Calculated properties

When LuTiSbO6 (P312, trigonal) is calculated with r²SCAN, the density is 6.698 g/cm³, the ⟨d_NN⟩ is 2.001 Å, the unit-cell edge length a is 5.151 Å, the lattice parameter c is 4.754 Å and the mean Ti-site bond distance (CN = 6) is 1.968 Å.
We ran r²SCAN on Cu7Si (Fm-3m, cubic) (uniaxial [110] strain of -0.5%) and found that its density is 8.543 g/cm³, its ⟨d_NN⟩ is 2.522 Å, its d_min(Si–first shell) is 2.522 Å, its longest Si–X distance (X = first-shell neighbor) is 2.536 Å and its mean strain normal to the load axis is 0.161 %.